Simulation summary

| Crystal | Space group | Functional | Remark | V/N [Å³ per atom] |
|---|---|---|---|---|
| CaS2 | Immm | PBEsol | - | 22.5 |
| ZnGe2O5 | C2/c | HSE06 | - | 11.3 |
| RbLi2AcBi2 | P-3m1 | r²SCAN | - | 33.7 |
| Mo2Mn2VCo | C2/m | AM05 | - | 12.3 |
| MgZr2Ti | P4/mmm | EAM (force field) | - | 21.1 |
| BaLaAs | Fmmm | PBEsol | doubtful: it relaxed to a cell whose proportions differ from the given one's by over 8% | 31.7 |
| LiY | Cmmm | HSE03 | - | 26.2 |
| CsKCa2Bi2 | P4mm | PET-OMat-S (machine-learned potential) | - | 44.3 |